| crystal | symmetry | case | method | computed band-gap energy [eV] |
|---|---|---|---|---|
| tetragonal La3Cu2 | I4/mmm | (101) surface, d_slab = 3.6 Å | r2SCAN meta-GGA | 0.00 |